DFT results

Crystal; Symmetry; Case; Method; Result
hexagonal Ru; #194; H adatom on the (0001) surface, unreconstructed, with the A step (close-packed, with a square microfacet), on the vicinal (01-19) surface with terraces 10.5 Å wide on average, between A and B steps in turn, one H per 8.1 Å of step, with H at the step, in an hcp hollow, bonded to 2 Ru of the step's edge and 1 Ru of the terrace; PBEsol; "vertical position with respect to the bulk-terminated step edge (positive upward) 1.06 angstrom; in-plane offset Δx from the unrelaxed step edge in the step-down direction -0.66 angstrom; shortest hydrogen-ruthenium distance 1.87 angstrom"
cubic Mo; #229; N adatom on the (110) surface, unreconstructed, with the step along [1-11], on the vicinal (5 4 -1) surface with terraces 11.5 Å wide, one N per 8.1 Å of step, with N at the step, bonded to 2 Mo of the step's edge and 1 Mo of the terrace; PBEsol; "vertical position with respect to the bulk-terminated step edge (positive upward) 0.97 angstrom; in-plane offset Δx from the unrelaxed step edge in the step-down direction -0.83 angstrom; shortest nitrogen-molybdenum distance 1.96 angstrom"
cubic Cu; #225; Cl adatom on the (111) surface, unreconstructed, with the A step (close-packed, with a square microfacet), on the vicinal (557) surface with terraces 12.4 Å wide, one Cl per 7.6 Å of step, with Cl at the step, bonded to 2 Cu of the step's edge; PBEsol; "vertical position with respect to the bulk-terminated step edge (positive upward) 1.60 angstrom; in-plane offset Δx from the unrelaxed step edge in the step-down direction 0.63 angstrom; shortest chlorine-copper distance 2.21 angstrom"
cubic Ni; #225; foreign Ag atom on the (111) crystal face, unreconstructed, with the A step (close-packed, with a square microfacet), on the vicinal (557) surface with terraces 12.0 Å wide, one Ag per 7.3 Å of step, with Ag in place of a step-edge Ni atom; PBEsol; "vertical position with respect to the bulk-terminated step edge (positive upward) 0.22 angstrom; in-plane offset Δx from the unrelaxed step edge in the step-down direction 0.15 angstrom; shortest silver-nickel distance 2.55 angstrom"